Crystal & Space group & Case & Method & Density of states within about 0.2 eV of the Fermi level [states/eV per atom] \\
\hline
BVCGe & R3m & nanosheet, 1 layer & PBE+D3(BJ) & 0.411 \\